Simulation summary

NdScTe3 (C2/c) was studied in DFT (r2SCAN) (remark: 4f moments left out), where its magnetization M equals 0.00 μB per atom.